PBE run on YInScAlN4 in Cm (remark: doubtful: the cell and its end members may not have kept one structure) finished: mixing energy relative to In2ScAlN4 and Y2ScAlN4 in the Cm structure = 28.27 meV per atom